First-principles data

compound	space group	method	distance to the next valence band [eV]
tetragonal PrNdS2F2	P4mm, tetragonal	r²SCAN	0.00
monoclinic vanadium cobalt iridium germanide V2CoIrGe2	Pm, monoclinic	r²SCAN	0.01
rhombohedral barium vanadium sulfide Ba3V2S8	R-3m, rhombohedral	r2SCAN+rVV10	0.05
cubic cesium calcium tin chloride Cs2CaSnCl6	Fm-3m, cubic	r2SCAN+rVV10	1.65